Computed values

Formula & Space group & Method & Result & experiment \\
\hline
SrB6O10 & Cm, no. 8 & r²SCAN+rVV10 & V/N 14 Å^3/atom & - \\
kieserite-type ZnSeO4·H2O & - & r²SCAN+rVV10 & heat of formation -1.1 eV atom⁻¹ & formation enthalpy = -983.07 kJ/mol for ZnSeO4(H2O) (298.15 K, solution calorimetry) \\